1. Ir(110)/P21/c-ZrO2(001)/Ir(110) heterostructure in short circuit, 8-cation-plane film at the polar phase's lattice, twofold axis a ∥ the polar phase's long axis, fcc Ir strained to fit the film, abrupt single-domain: RPBE on r2SCAN+rVV10 geometries (remark: the same calculation in HSE06 missed its lab check) mean of the top- and bottom-electrode barrier heights for electrons 1.25 eV, p-type SBH (average of both contacts) 2.51 eV
2. oxygen vacancy near the a-Hf0.5Zr0.5O2/a-SiO2 interface, 1.2 Å into the amorphous Hf0.5Zr0.5O2 from interface 1, total charge 0, reaction: the O vacancy + H2 → 2 H on its cations: HISS + transition-state theory with a kT/h prefactor (remark: one path at one site in one model; may include a change elsewhere in the stack; the start differs between HSE06 and r2SCAN; not checked against measurements) log10 of the ZPE-corrected forward rate constant in s⁻¹ at 125 °C 6.4, log10 of the ZPE-corrected forward rate constant in s⁻¹ at 400 °C 9.3
3. amorphous oxide of In and Ga in the atomic ratio 1:2, Ga atom (bonded to 4 O; 2.33 Å from the defect) at interstitial H (charge +1; as a hydroxyl; nearest metals Ga at 2.3 Å, Ga at 2.7 Å, In at 2.7 Å, Ga at 2.8 Å and Ga at 2.9 Å): LAK on r2SCAN geometries (remark: such values missed their lab check; a learned potential made the glass; includes a lasting rearrangement of the glass) C_Q (e²qQ/h) of ⁷¹Ga 17.8 MHz
4. La2Si2O7 with an amorphous structure, one Kr atom: transition-state theory on rev-vdW-DF2 on r2SCAN+rVV10 geometries (remark: not checked against measurements; a learned potential made the glass; uncertain by an order of magnitude or more; a real film may be far more permeable; in some cells a lower path may be missing, or the top is approximate, as no saddle converged, or what the saddle joins is unconfirmed, or one of the path's saddles is unconfirmed, so the barrier may be too low, or the energy may include a settling of the glass, or the gas only turns or shifts at the saddle) decadic logarithm of the gas permeability coefficient in mol/(m s Pa), low-concentration limit, 25 °C, median of 5 model cells -70.4, decadic logarithm of the gas permeability coefficient in mol/(m s Pa), low-concentration limit, 200 °C, median of 5 model cells -49.6, decadic logarithm of the gas permeability coefficient in mol/(m s Pa), low-concentration limit, 400 °C, median of 5 model cells -39.2, decadic logarithm of the gas permeability coefficient in mol/(m s Pa), low-concentration limit, 900 °C, median of 5 model cells -28.6
5. gallium arsenide, Pd_Ga defect, charge 0, spin 3/2, about Td symmetry, nucleus: As with 4 Ga at 2.45 to 2.46 Å, 10.12 Å from the atom with the most spin, mean of 12 alike: hybrid DFT (HSE06) (remark: the ground state is unsure; the isotropic part lacks core polarization; in a test radical the isotropic part was over 25% off the all-electron value) ⁷⁵As isotropic hfcc 3.29 MHz, ⁷⁵As dipolar hyperfine coupling A_dip (A∥ = A_iso + 2A_dip) 0.76 MHz
6. gaseous Si(OMe)3(Me-amd)⁺, doublet, cation of: (N,N'-dimethylacetamidinato)trimethoxysilane: ωB97X-D3(BJ) smallest O–Si–O bond angle 109 deg, largest oxygen–silicon–oxygen bond angle 117 deg
7. NH2/H-terminated Si(100)-(2×1) (one of each per dimer, all NH2 on the same side of the dimer row), C atom (in C4F6; bonded to F and 2 C, and to Si of the surface; one of 2 alike) of reacted hexafluorobutadiene (turned into C4H4F6N2 (with H4N2 from the slab, on Si)), coverage = 0.85/nm2: r2SCAN ΔSCF on r2SCAN+rVV10 geometries (remark: its lab check passed, but had no case like this; other products may be lower) C 1s binding energy (referenced to the vacuum level of the adsorbate-free surface, calibrated to one measured line) 291.01 eV
8. α-alumina (R-3c), nearest-neighbor Mg_Al–C_Al pair, charge +2, spin 1, about C1 symmetry, nucleus: O with 3 Al at 1.79 to 1.87 Å, 2.55 Å from the atom with the most spin: hybrid DFT (HSE06) smallest-magnitude principal value of the ¹⁷O hyperfine tensor -1.99 MHz, principal component of A(¹⁷O) with the second-largest magnitude -3.93 MHz, ¹⁷O HFC principal value Aii (greatest in magnitude) -15.8 MHz, core contribution to the ¹⁷O Fermi contact term 4.07 MHz
9. H2Se on unpassivated C54-TiSi2(001), associative (non-dissociative) adsorption at 0.64 nm⁻²: optB88-vdW (remark: the thin slab distorts; the surface is metastable, as it has a lower form; at best metastable, as a reacted form is lower in r2SCAN+rVV10) shortest Se_ads–Ti_surf bond distance 2.73 Å
10. α-PbO2-type TiO2 with 1 Bi for Ti and 1 F for O in 16 formula units, lowest arrangement found, stress-free: r2SCAN+rVV10 (remark: this method missed its lab check; the rutile cell can't hold a distortion that may lower it; these methods wrongly put other TiO2 phases below rutile; the α-PbO2-type cell's phonons weren't tested) relative energy (rutile = 0) -36.5 meV per formula unit
11. substitutional F at the O site in amorphous InGaZnO4, O site with Ga–O = 1.83 Å and In–O = 2.11, 2.18, 2.27 Å before defect formation: HSE06 (relaxed in HSE06) (remark: a learned potential made the glass; not checked against measurements; one site in one model) Fermi level, counted upwards from the conduction band minimum, at which the ion takes two electrons and parts into a neutral O vacancy and a distant ion (charge +1) 0.39 eV
12. the gas-phase protolysis RuF5 + (CH3)3CNH2 → Ru((CH3)3CNH)F4 + HF: ωB97M-V//ωB97X-D3(BJ) (remark: this method missed its lab check on activation energies; spin-contaminated) 298 K activation enthalpy for the doublet channel measured from the separated-reactant asymptote -40.0 kJ mol⁻¹